dicobalt hexacarbonyl tert-butylacetylene adsorbed on bare GaN(10-10), undissociated, 0.55 molecules/nm²
functional: r²SCAN+rVV10
remark: at best metastable, as a reacted form is lower in r2SCAN+rVV10
shortest adsorbate–surface Co–Ga distance: 2.56 Å
shortest adsorbate–surface O–Ga distance: 2.10 Å
shortest adsorbate–surface C–N distance: 1.39 Å
largest Co-C bond length change, adsorbed minus free molecule: 0.208 Å
largest C-O bond length change, adsorbed minus free molecule: 0.119 Å
largest adsorption-induced change in Co-Co bond length: 0.106 Å